Simulation summary

Calculations on orthorhombic NbZrO4F in P2221 with DFT-r2SCAN yield a magnetization M of 0.00 μ_B/atom. With DFT-r2SCAN, we obtain for monoclinic Ce4Ge5Si2 in P2/m a ρ of 6.56 g/cm³, a formation energy with respect to competing phases of 5 meV atom⁻¹, a cohesive energy of 4.81 eV/atom and a density of states at the Fermi energy of 0.50 per eV per atom. Calculations on orthorhombic VMnCuO4 in Cmcm with r2SCAN+U, with HSE06's ε∞ yield an ε(0) of 13.4. With DFT-PBEsol, we obtain for a (001)-oriented surface of tetragonal Ni4RbAs3 in P4/mmm (ISPIN = 1) an E_surf of 0.32 J/m2. Calculations on orthorhombic Ho3NTe3 in Pnma with DFT-HSE06 yield a formation energy per atom of -1.67 eV/atom. Calculations on a (001)-oriented surface of tetragonal ZnCd2MgTe4 in I-4 with r2SCAN+rVV10 yield an E_surf of 0.55 J/m2. Calculations on triclinic Al2Fe3Si3 in P-1 with strained cells' levels (r2SCAN, without spin-orbit coupling) yield a deformation potential constant for holes of 2.8 eV. Calculations on monoclinic InBiO4 in P2/c (carriers: electrons) with DFT-HSE06 yield a me* (HSE06, lightest direction) of 0.15 m_e, a HSE06 electron effective mass along the heaviest direction of 0.19 m_e, an assured DOS mass md* for electrons from HSE06 of 0.16 m_e, a HSE06 conduction-band complexity factor of 1, an assured Fermi surface complexity factor for electrons from HSE06 of 1 and a smallest vertical energy difference, up to 5 eV, between the electron band and the next band near the conduction band edge in HSE06 of 3.62 eV. With DFT-r2SCAN, we obtain for hexagonal AlMn3Nb2 in P63/mmc a formation energy per atom of -0.19 eV/atom. With DFT-r2SCAN, we obtain for orthorhombic ordered MgTe0.75S0.25 in Pmm2 a shear modulus G of 15 GPa and a Young's modulus (Y) of 41 GPa. With r2SCAN+rVV10, we obtain for cubic caesium silver antimony chloride a magnetization M of 0.00 μ_B/atom. With DFT-PBEsol, we obtain for orthorhombic InCa2N in Cmcm a magnetization M of 0.00 μ_B/atom.